Ti6GeSb (space group Amm2), 1 + 1 superlattice by HSE => calculated band-gap energy 0.00 eV
In3GaTeSeS2 (space group Pm), 2 + 2 superlattice by MN12-SX => calculated band-gap energy 1.20 eV
LiCu3 (space group I4/mmm) by GGA-PBEsol => calculated band-gap energy 0.00 eV
Ta2Te2Se3S3 (space group C2), 2 + 2 superlattice by HSE12 => calculated band-gap energy 0.00 eV